DFT results

* Ge5Se4SnTe2 (space group Pmm2): DFT (r2SCAN) (remark: doubtful) mean NN distance 2.853 Å
* CoSbTi2 (space group P21/m): PET-OMat-S (machine-learned potential) softest optical mode frequency at q = 0 (negative if unstable) 98.23 1/cm